Nb2W3 [I4/mmm] was studied in DFT (r2SCAN), where its volumetric mass density equals 14.70 g/cc, its formation energy ΔEcp relative to the most competing phases equals 6 meV atom⁻¹ and its DOS at the Fermi level equals 0.47 per eV per atom.